DFT results

DFT-PBEsol predicts that monoclinic Sn4Ag2Au [C2/m, monoclinic] (biaxially strained by +1.5% in the (001) plane) has a density of states within about 0.2 eV of the Fermi energy of 0.405 states/eV per atom, a strain energy of 3.254 meV per atom and an average in-plane stress (tensile positive) of 1.414 GPa. DFT (LDA) gives orthorhombic HCdOF [Pmn2_1, orthorhombic] a calculated smallest direct gap of 1.794 eV. PET-OMat-S (machine-learned potential) gives tetragonal RuFe2Cr [P4mm, tetragonal] (remark: not the ground state) an average volume per atom of 12.2 Å^3/atom. HISS predicts that tetragonal Fe2LaC2 [I4/mmm, tetragonal] has a calculated band gap of 0.00 eV. PBEsol+DMFT gives hexagonal Mg6FeGe2 [P-62m, hexagonal] a calculated band gap of 0.00 eV. HSE06+D3 gives C4H4S2 [P21] a theoretical density of 1.277 g/cc, a mean nearest-neighbour (NN) spacing of 1.254 Å, a length of lattice vector a of 4.314 Å, a b of 8.768 Å, a c of 8.186 Å and a lattice parameter β (conventional cell) of 102.5 deg. DFT-PBEsol predicts that rhombohedral AlSc3O6 [R3, rhombohedral] has a strong-absorption edge at α = 10 × 10⁴ cm⁻¹ of 4.540 eV, a R(589 nm) of 14.45 %, a n(589 nm) of 2.226, an extinction coefficient at 589 nm of 0.000, a n(193 nm) of 2.374 and an extinction coefficient at 193 nm of 1.035. DFT-r2SCAN predicts that tetragonal IrMoTiO9 [P4mm, tetragonal] (remark: doubtful) has a magnetization M of 0.03 μB per atom. DFT-r2SCAN gives NiCu2Al4 [Cmmm] a theoretical density of 5.100 g/cc, a mean nearest-neighbour (NN) spacing of 2.492 Å, a length of lattice vector a of 5.976 Å, a b of 7.969 Å, a c of 4.016 Å and a mean bond length between the Ni site and its 12 nearest neighbours of 2.610 Å. DFT-PBEsol predicts that triclinic NbTaPbO6 [P-1, triclinic] (67% unlike-species pairs, P-1 ordering) (remark: doubtful: it relaxed to a cell whose proportions differ from the given one's by over 8%) has an average volume per atom of 14.7 Å^3/atom. DFT (LDA) predicts that tetragonal BiTi7 [I4/mmm, tetragonal] has a calculated band gap of 0.00 eV. DFT-PBEsol predicts that tetragonal Al2CoRu [P4/mmm, tetragonal] (using the FeCoAl2 cell parameters) has a magnetization M of 0.00 μB per atom. GLLB-SC gives a two-dimensional crystal of InSe (+1.6% uniaxial strain along the shortest lattice vector, other dimensions fixed) (remark: doubtful) a hole eff. mass (directional harmonic avg.) of 3.779 m0. SevenNet-l3i5 (machine-learned potential) predicts that rhombohedral ScRbSSe [R3m, rhombohedral] (remark: without LO-TO splitting) has a maximum zone-center phonon frequency (no LO-TO splitting) of 291 cm⁻¹. r²SCAN+SOC gives Pd5Cu3 [P4/mmm] (on the lattice of Au5Cu3) a density of states within about 0.2 eV of the Fermi energy of 0.948 states/eV per atom. DFT-r2SCAN gives FeIn2S4 [I-4] (-1% biaxial strain in the (110) plane) a magnetization M of 0.57 μB per atom. SCAN predicts that TiSi2 [P6422] has a density of states within about 0.2 eV of the Fermi energy of 0.386 states/eV per atom. DFT-HSE06 predicts that monoclinic AuAgRb2Cs2P2 [C2, monoclinic] ([010], [100] shear strain component = +3.6%) has a mean nearest-neighbour (NN) spacing of 3.001 Å, a shortest P–X distance (X in the first shell) of 2.405 Å and a longest P–X distance (X = first-shell neighbor) of 2.452 Å. PET-OMat-S+D3(BJ) (machine-learned potential) predicts that HfSn2S2Se4 [Cm] has an average volume per atom of 24.5 Å^3/atom. DFT-r2SCAN predicts that orthorhombic TiCu2MgTe4 [Amm2, orthorhombic] has an average volume per atom of 28.8 Å^3/atom. N12 gives orthorhombic Al4PbBaSe4Te4 [C222, orthorhombic] an effective mass of electrons of 0.89 m0. DFT-PBEsol gives tetragonal Rb2SCl4 [I4/mmm, tetragonal] a stiffness matrix element C33 of 23.51 GPa, a stiffness matrix element C44 of 7.81 GPa, a VRH Poisson's ratio of 0.260, a vL (polycrystal) of 2.905 km/s, a polycrystalline transverse sound velocity of 1.654 km/s and a Debye temperature from elastic constants of 173.5 K. OFR2 predicts that tetragonal Pt3NbTa [P4mm, tetragonal] (remark: doubtful: it includes the strain energy of another functional's geometry) has a formation energy of -0.67 eV atom⁻¹. PET-MAD-S 1.6 (machine-learned potential) predicts that monoclinic AgGe2P3 [Cc, monoclinic] has a compression modulus of 71 GPa.